First-principles data

crystal & space group & case & theory & remark & result \\
\hline
Sc5Fe2Cu & Fmmm & - & GGA-PBEsol & - & density of states within about 0.4 eV of the Fermi level 1.117 states/eV per atom \\
HfSn3S5Se3 & No. 6 & - & rVV10 & - & volume 24.9 Å³/atom \\
In2V2O7 & No. 12 & (110) surface plane, 15.4 Å slab & HSE06 hybrid DFT & doubtful: the cells may be in different spin or electronic states, so their differences needn't come from the stated change & electron affinity 5.49 eV \\
PbSnPo2 & R-3m & - & optB86b-vdW & doubtful: the gap is so narrow that the bands may be crossed or inverted & calculated band gap 0.03 eV \\
zinc titanium nitride & No. 122 & phosphorus-on-nitrogen substitution, sublattice concentration 1/16 & HSE06 hybrid DFT & - & lattice constant a 4.651 Å; lattice constant c 9.188 Å; mean distance from the doped site to its 4 nearest neighbours 2.287 Å; change in volume per atom 3.666 % \\
In6PAsSb4 & P1 & Te substituting for Sb (site 3 of 4), 1 in 8 & GGA-PBEsol & doubtful & substitution energy -0.08 eV \\
Zr4HfWPd2Si8 & No. 8 & - & LAK & doubtful: the cells may differ in a second way, such as a distortion that only some of them made, so their differences needn't come from the stated change & density of states within about 0.4 eV of the Fermi level 0.424 states/eV per atom \\
TaPt3S4Se4 & P3m1 & Te substituting for S (site 4 of 4), 1 in 12 & r2SCAN meta-GGA & doubtful: it includes the strain energy of another functional's geometry & substitution energy 1.06 eV \\